Simulation summary

| crystal | space group | system | measured | functional | E_vac − E_F [eV] |
|---|---|---|---|---|---|
| hexagonal Sc3Mn3Al7Si5 | No. 194 | (0001) face, Sc3AlSi3-terminated, with 3 Al beneath | - | r²SCAN | 4.06 |
| Nb7Ni6 | R-3m | (0001) surface, ending in 3 Ni over Nb | - | r²SCAN | 4.53 |
| cubic Sr | No. 225 | (100) face, Sr-terminated, with Sr beneath | Sr (Fm-3m): work function 2.74 eV (mean of literature values, surface cleanliness less certain) | r²SCAN | 2.59 |
| monoclinic Ba12Pd5Au | No. 12 | (001) face, terminated by 3 Ba, with 3 Pd beneath | - | r²SCAN+rVV10 | 2.50 |
| tetragonal NdRh2P2 | No. 129 | (001) face, P-terminated, with 2 Rh beneath | - | r²SCAN | 4.81 |
| cubic Y6In2N | No. 225 | (110) face, terminated by half a plane of Y, with half a plane of Y and Y2In2N beneath | - | r²SCAN | 2.68 |
| monoclinic Nb2Te3 | No. 12 | (40-1) face, Te-terminated, with Nb, Te and Te beneath | - | r²SCAN+rVV10 | 4.72 |
| Eu2In | Pnma | (101) surface, ending in Eu over In and 2 Eu | - | r²SCAN | 2.95 |
| tetragonal SmAgAs2 | No. 129 | (001) face, Sm-terminated, with As beneath | - | r²SCAN | 2.98 |
| C15b LaMgNi4 | - | (100) face, terminated by 2 Ni, with La beneath | - | r²SCAN | 3.68 |
| rhombohedral CuGePSe | No. 160 | (0001) face, P-terminated, with Ge beneath | - | r²SCAN | 5.06 |
| gamma2-CoZn13 | - | (001) face, Zn-terminated, with 2 Zn beneath | - | r²SCAN | 4.15 |
| tetragonal SmAu2Al2 | No. 129 | (100) face, SmAu2Al2-terminated, with SmAu2Al2 beneath | - | r²SCAN | 4.23 |
| Y3RhSi3 | C2/m | (001) surface, ending in Y over Rh | - | r²SCAN | 2.79 |
| tetragonal Ni3Ge | No. 139 | (001) face, NiGe-terminated, with 2 Ni beneath | - | r²SCAN | 4.62 |
| orthorhombic Ti3SiC | No. 63 | (001) face, TiSi-terminated, with Ti beneath | - | r²SCAN | 4.06 |
| LaAg2In | Fm-3m | (111) surface, ending in half a plane of Ag over La | - | r²SCAN | 2.91 |
| orthorhombic Ba5Ti4MoO15 | No. 65 | (110) face, terminated by O (out of TiO2), with O (out of BaO), MoO (out of MoO2), Ba (out of BaO) and TiO2 beneath | - | r²SCAN | 3.29 |
| orthorhombic La2RhN3 | No. 71 | (011) face, N-terminated, with Rh beneath | - | r²SCAN | 4.91 |
| trigonal ZnFeIrO6 | No. 163 | (0001) face, terminated by 3 O, with FeIr beneath | - | r²SCAN | 7.91 |
| triclinic PtPS4 | No. 2 | (01-1) face, S-terminated, with S and 2 S beneath | - | r²SCAN+rVV10 | 6.08 |
| cubic Mo4Co2C | No. 227 | (110) face, Co-terminated, with Mo3Co2C beneath | - | r²SCAN | 4.44 |
| rhombohedral Sr6Nb7O21 | No. 148 | (11-20) face, terminated by O (out of SrNbO), with half a plane of O, SrNb (out of SrNbO) and O beneath | - | r²SCAN | 2.73 |
| ScB12 | Fm-3m | (100) surface, ending in 4 B over 4 B | - | r²SCAN | 5.07 |